DFT results

Q: What does TM give for trigonal Sn₂TeS₆ (P3̄1m) (remark: doubtful: it includes the strain energy of another functional's geometry)?
A: The heat of formation is -0.37 eV atom⁻¹.

Q: What does PBEsol give for monoclinic Mg₄CaSrO₆ (C2/m)?
A: The heat of formation is -2.75 eV atom⁻¹.

Q: What does PET-MAD-S 1.6 (machine-learned potential) give for Cu3Au5In (Imm2)?
A: The heat of formation is -0.04 eV atom⁻¹.

Task: estimate the MACE-MPA-0 (machine-learned potential) result for Ni3Zn3Ga (R-3m).
Answer: heat of formation -0.26 eV atom⁻¹

Task: estimate the LDA result for tetragonal Ir₂Ti₂Y (I4/mmm) (remark: doubtful: it includes the strain energy of another functional's geometry).
Answer: heat of formation -0.79 eV atom⁻¹

Task: estimate the HSE06 result for trigonal Al₃Cu₂Rh (P3̄m1) (remark: doubtful: it includes the strain energy of another functional's geometry).
Answer: heat of formation -0.62 eV atom⁻¹

Q: What does PET-OMAD-S (machine-learned potential) give for monoclinic Cu₃SrGe₂ (C2/m)?
A: The heat of formation is -0.30 eV atom⁻¹.

Task: estimate the r²SCAN result for triclinic Sr₂B₄SnPbS₁₂ (P1̄) (remark: doubtful: it includes the strain energy of another functional's geometry).
Answer: heat of formation -0.81 eV atom⁻¹

Q: What does MACE-MPA-0 (machine-learned potential) give for tetragonal CdCs₂GeO₄ (I4̄)?
A: The heat of formation is -1.68 eV atom⁻¹.

Task: estimate the PBEsol result for RuCo4Al5 (P4/mmm).
Answer: heat of formation -0.62 eV atom⁻¹

Task: estimate the r²SCAN result for orthorhombic BiZn₂Ti₂La₄As₃O₄ (Fmm2).
Answer: heat of formation -2.05 eV atom⁻¹

Q: What does r²SCAN give for cubic CuMn₄S₈ (F4̄3m) (remark: not the ground state)?
A: The heat of formation is -0.81 eV atom⁻¹.

Task: estimate the PBEsol result for orthorhombic W₃IrO₈ (Immm).
Answer: heat of formation -1.66 eV atom⁻¹

Task: estimate the SevenNet-l3i5 (machine-learned potential) result for trigonal Ta₄Sr₄BaO₁₅ (P3m1).
Answer: heat of formation -3.03 eV atom⁻¹

Q: What does r²SCAN+SOC give for La2Pd2In (P4/mbm) (remark: doubtful: it includes the strain energy of another functional's geometry)?
A: The heat of formation is -0.90 eV atom⁻¹.

Task: estimate the OFR2 result for orthorhombic Ga₆Pd₂Ni₂Ca (Amm2).
Answer: heat of formation -0.50 eV atom⁻¹

Task: estimate the PBEsol result for orthorhombic Bi₄Ca₄Sr₃BaS₂ (Amm2).
Answer: heat of formation -1.31 eV atom⁻¹

Q: What does HSE06 give for monoclinic Mo₆FeVB₈ (Cm) (remark: doubtful: it includes the strain energy of another functional's geometry)?
A: The heat of formation is -0.52 eV atom⁻¹.

Task: estimate the vdW-DF-cx result for LaScCuNi3 (P3m1) (remark: doubtful: it includes the strain energy of another functional's geometry).
Answer: heat of formation -0.26 eV atom⁻¹

Task: estimate the r²SCAN result for tetragonal AlNi₂Ti₂ (P4/mbm).
Answer: heat of formation -0.54 eV atom⁻¹

Q: What does HSE06 give for monoclinic CrCuBaTe₃ (P2₁/m) (remark: doubtful: it includes the strain energy of another functional's geometry)?
A: The heat of formation is -0.94 eV atom⁻¹.

Task: estimate the r²SCAN+D3(BJ) result for monoclinic SnHf₂Se₆ (C2/m).
Answer: heat of formation -1.15 eV atom⁻¹

Task: estimate the PBEsol result for tetragonal SnGaMn (I4/mmm).
Answer: heat of formation -0.06 eV atom⁻¹

Q: What does r²SCAN+rVV10 give for cubic Hg₃SnS₄ (P4̄3m) (remark: doubtful: it includes the strain energy of another functional's geometry)?
A: The heat of formation is -0.19 eV atom⁻¹.

Task: estimate the LDA result for tetragonal Hg₂OS (I4̄2d) (remark: doubtful: it includes the strain energy of another functional's geometry).
Answer: heat of formation -0.32 eV atom⁻¹

Task: estimate the r²SCAN+SOC result for tetragonal ZnAg₄Au₅ (P4/mmm) (remark: doubtful: it includes the strain energy of another functional's geometry).
Answer: heat of formation -0.11 eV atom⁻¹

Q: What does r²SCAN give for tetragonal Ag₄W₄Zr₃Hf (I4mm)?
A: The heat of formation is -0.01 eV atom⁻¹.

Task: estimate the PET-OMAD-S (machine-learned potential) result for rhombohedral Sn₂InAu (R3m) (remark: doubtful: it relaxed to a cell whose proportions differ from the given one's by over 8%).
Answer: heat of formation -0.07 eV atom⁻¹

In experiments on In2O3 (Ia-3), the formation enthalpy is -221.3 kcal/mol (298 K).
Task: estimate the SevenNet-l3i5 (machine-learned potential) result for monoclinic In₂O₃ (diindium trioxide) (C2/m).
Answer: heat of formation -1.48 eV atom⁻¹

Task: estimate the PBEsol result for TiVMoCo (F-43m).
Answer: heat of formation -0.22 eV atom⁻¹

Task: estimate the r²SCAN-L result for TiSnSe2Te2 (P2/m) (remark: doubtful: it includes the strain energy of another functional's geometry).
Answer: heat of formation -0.60 eV atom⁻¹

Task: estimate the HSE06 result for orthorhombic HfUCsTe₅ (Pmma) (remark: doubtful: it includes the strain energy of another functional's geometry).
Answer: heat of formation -1.10 eV atom⁻¹